monoclinic ordered Ga0.75Al0.25N in Pm, shear strain of +3% between the [010] and [001] directions
functional: DFT (LDA)
hole mass (harmonic mean over directions): 0.546 m_e

TiVO4 in P21/m, -1.5% biaxial strain in the (100) plane
functional: DFT-PBE
volume: 16.2 Å³ per atom